Simulation summary

Formula	Case	Theory	Remark	q_N (IAO, ground state) [e]
Si3N4 on polar Al0.25Ga0.75N surfaces	N atom (bonded to 4 Si at 1.82 to 1.99 Å; 4.8 Å from the defect's centre; 3.6 Å into the amorphous Si3N4 from the interface at the metal face (0001) of Al0.25Ga0.75N) at an N vacancy (charge +3; 1.2 Å into the amorphous Si3N4 from the interface at the metal face (0001) of Al0.25Ga0.75N) in a stack	HSE	one small model of the interface	-1.00